Q: What does r²SCAN give for Sn on Ga's site with added H near the interface of amorphous Al2O3 on β-Ga2O3(-201) (2.3 Å into β-Ga2O3 from interface 1) (remark: one site in one model; its depth differs with its charge; not checked against measurements)?
A: The binding energy (positive if bound) relative to interstitial H 4.3 Å into the β-Ga2O3 (Fermi level at the VBM of β-Ga2O3) is -0.29 eV, the binding energy (positive if bound) relative to interstitial H 4.3 Å into the β-Ga2O3 (Fermi level at mid-gap of β-Ga2O3) is -0.29 eV and the binding energy (positive if bound) relative to interstitial H 4.3 Å into the β-Ga2O3 (Fermi level at the CBM of β-Ga2O3) is -0.29 eV.